Simulation summary

Q: What does PBEsol give for ordered GeTe0.75S0.25 [No. 221] (remark: doubtful: the cell and its end members may not have kept one structure)?
A: The energy of mixing from GeS and GeTe in the Fm-3m structure is 72.41 meV/atom.